Simulation summary

[LAK on r2SCAN geometries] InGaZnO4 in the amorphous state, Ga atom (bonded to 6 O; 3.73 Å from the defect) at an O vacancy holding one H (charge +1; as H on metal; the missing O was bonded to 1 In, 1 Ga and 1 Zn; nearest metals Ga at 1.7 Å, Zn at 2.1 Å, In at 2.3 Å, Zn at 2.8 Å and Zn at 3.0 Å) (remark: such values missed their lab check; a learned potential made the glass): ⁷¹Ga quadrupole coupling constant (C_Q) = 9.4 MHz
[HSE06 + Boltzmann transport with a constant relaxation time] Y2CuGe6 (Amm2), r2SCAN structure, axes b < a < c (remark: the same calculation in r2SCAN missed its lab check on Hall coefficients for a constant mean free path): weak-field ordinary Hall coefficient at 295 K with the magnetic field along the a axis = 3.33 ×10⁻¹⁰ m³/C, ordinary low-field Hall coefficient RH for B ∥ b at 295 K (negative for electrons) = 9.17 ×10⁻¹⁰ m³/C, low-field ordinary Hall coefficient RH at 295 K for B ∥ c = 2.51 ×10⁻¹⁰ m³/C, direction-averaged ordinary low-field Hall coefficient RH at 295 K (negative for electrons) = 5.00 ×10⁻¹⁰ m³/C
[HSE06 ΔSCF on r2SCAN geometries] amorphous multicomponent oxide with In, Ga and Zn cations in a mole ratio of 2:3:1, O atom (neighbours Ga at 1.95 Å (which has 5 O), Zn at 1.99 Å (4 O), In at 2.13 Å (6 O); 3.48 Å from the defect) at an O vacancy (charge 0; the missing O was bonded to 1 In and 2 Ga; nearest metals In at 1.4 Å, Ga at 2.0 Å, Ga at 2.5 Å, Zn at 3.5 Å and Ga at 3.5 Å) (remark: not checked against measurements; a learned potential made the glass): ΔEB(O 1s) with respect to the pristine-film O average = -0.18 eV
[transition-state theory on RPBE//r2SCAN+rVV10] clean Cu(100) surface, etch step HF(g) → F (on 2 Cu) + H (on 2 Cu) (HF breaking its H-F bond), lateral cell area of 1.01 nm² (remark: not checked against measurements): common logarithm of the reaction frequency per free site in s⁻¹ at 25 °C, gas supplied at 1 Torr = -8.2, common logarithm of the reaction frequency per free site in s⁻¹ at 250 °C, gas supplied at 1 Torr = -3.3, common logarithm of the reaction frequency per free site in s⁻¹ at 600 °C, gas supplied at 1 Torr = -0.5
[PBEsol] 4-atom Ru cluster on CH3-terminated Si(111), with one CH3 per top-layer Si atom, most favorable adsorption geometry found, cluster unreacted with the surface (remark: the same calculation in r2SCAN+rVV10 missed its lab check): E/atom above the bulk metal = 3.89 eV, energy released per atom on forming the adsorbed cluster from free gas-phase atoms (positive if exothermic) = 3.88 eV
[r2SCAN with a full core hole] amorphous multicomponent oxide with In, Ga and Zn cations in a mole ratio of 2:1:1, O atom (of a hydroxyl; neighbours In at 2.18 Å (which has 5 O), In at 2.28 Å (6 O), In at 2.38 Å (5 O); H at 0.977 Å; 0.98 Å from the defect) at interstitial H (charge +1; as a hydroxyl; nearest metals In at 2.6 Å, Ga at 2.6 Å, In at 2.7 Å, Ga at 2.8 Å and In at 2.8 Å), 1 eV broadening, energies calibrated against the measured ZnO peak (remark: such values missed their lab check; a learned potential made the glass): O K-edge onset energy (σ = 0.25 Mb) = 533.52 eV, O K-edge XAS centroid (528–548 eV) = 539.15 eV, location of the 1st of 3 maxima in the O K-edge absorption cross-section = 535.8 eV, energy of the 2nd of 3 maxima in the oxygen K-edge X-ray absorption spectrum = 539.4 eV, energy of the 3rd of 3 absorption maxima at the oxygen K edge = 544.3 eV
[ωB97X-D3(BJ)] gas-phase reaction Hf(CH3O)3Cp + Si(NH2)4 → Hf(CH3O)3(NH2) + Si(NH2)3(cyclo[CHCHCHCHCH]), second reactant: a molecular model of an amino group; surface modeled: silicon nitride (remark: another of the model's groups binds in the highest saddle, which may lie too low): TS entropy at 298 K and 1 bar relative to separated reactants (singlet pathway, step 1 of 2) = -215.8 J/(mol K), zero-point correction to the barrier measured from the separated reactants for step 1 of 2 on the singlet pathway = 8.4 kJ/mol
[HSE06] orthorhombic Ni3Sn2, at the r2SCAN equilibrium geometry, lattice constants ordered b < a < c: ⟨vF⟩ = 5.68 ×10⁵ m/s
[rev-vdW-DF2] reaction AlCpCl* → Al(Cp)* + Cl* on Al-terminated θ-CuAl2(001): stretched Al-Cl bond length in the TS geometry (bond breaking) = 2.59 Å, ν_imag of the transition state (magnitude, slab frozen) = 48 cm-1, change in forward activation energy on including zero-point energy = -0.07 eV
[r2SCAN + Boltzmann transport with a constant relaxation time] LiIrGa2 intermetallic (Fm-3m), cell and coordinates from the r²SCAN meta-GGA (remark: this method missed its lab check on Hall coefficients for a constant mean free path): normal Hall coefficient at 295 K (low field, negative for n-type conduction) = 1.06 ×10⁻¹⁰ m³/C
[optB86b-vdW] MoS2 (5 ML, layer sequence AbA BaB AbA BaB AbA), site letters run upward through the stack, cations lowercase and anions uppercase (remark: not checked against measurements): interlayer distance between the facing atomic planes of layers 1 and 2 from the bottom = 3.058 Å, interlayer distance between the facing atomic planes of layers 2 and 3 from the bottom = 3.057 Å, interlayer distance between the facing atomic planes of layers 3 and 4 from the bottom = 3.057 Å, interlayer distance between the facing atomic planes of layers 4 and 5 from the bottom = 3.058 Å
[PBE0-D3(BJ)//ωB97X-D3(BJ)] the gas-phase dissociative electron attachment e⁻ + ZrFCl → ZrCl + F⁻ (remark: not checked against measurements; a ground state's spin is unsure): thermodynamic threshold (T = 0 K) = 3.43 eV